* YAu3Zn2 (P6_3/mmc, no. 194): r²SCAN ε_1 at 633 nm -14, imaginary relative permittivity (2nk) at 633 nm 18
* MnNi9Si2 (P4/mmm, no. 123): r²SCAN ε_1 at 633 nm -9.3, imaginary relative permittivity (2nk) at 633 nm 28
* Pd3AuSb (C2/c, no. 15): r²SCAN ε_1 at 633 nm -6.2, imaginary relative permittivity (2nk) at 633 nm 17
* LuPdZn (P-62m, no. 189): r²SCAN ε_1 at 633 nm -9.8, imaginary relative permittivity (2nk) at 633 nm 12
* Hf3B2Bi (P6_3/mmc, no. 194): r²SCAN ε_1 at 633 nm -3.7, imaginary relative permittivity (2nk) at 633 nm 22
* Pd4CuGaAs (P4/mmm, no. 123): r²SCAN ε_1 at 633 nm -4.6, imaginary relative permittivity (2nk) at 633 nm 18
* La4C2N5 (C2/m, no. 12): r²SCAN ε_1 at 633 nm 5.7, imaginary relative permittivity (2nk) at 633 nm 4.9
* La8Ir3 (R-3, no. 148): r²SCAN ε_1 at 633 nm -4.6, imaginary relative permittivity (2nk) at 633 nm 16
* ScZr4N4 (I4/m, no. 87): r²SCAN ε_1 at 633 nm -11, imaginary relative permittivity (2nk) at 633 nm 22
* Sr3Au2In (P4/mmm): r²SCAN ε_1 at 633 nm -6.8, imaginary relative permittivity (2nk) at 633 nm 7.0
* Hf5Al3C (P63/mcm): r²SCAN ε_1 at 633 nm -2.1, imaginary relative permittivity (2nk) at 633 nm 19
* Zr6Os7Al16 (Fm-3m, no. 225): r²SCAN ε_1 at 633 nm -1.1, imaginary relative permittivity (2nk) at 633 nm 19
* HfFe4Au (F-43m): r²SCAN ε_1 at 633 nm -5.0, imaginary relative permittivity (2nk) at 633 nm 26
* Ca2Rh3IrGa4 (P-4m2, no. 115): r²SCAN ε_1 at 633 nm -8.3, imaginary relative permittivity (2nk) at 633 nm 20
* Hf4AuC2As (P-6m2, no. 187): r²SCAN ε_1 at 633 nm -0.96, imaginary relative permittivity (2nk) at 633 nm 9.7
* YRh2B2 (I4/mmm, no. 139): r²SCAN ε_1 at 633 nm 2.5, imaginary relative permittivity (2nk) at 633 nm 16